{"formula": "HPbOCl", "sg": "Pnma", "xc": "GLLB-SC", "remark": "doubtful", "directionally averaged hole effective mass (harmonic mean) [m_0]": 1.692}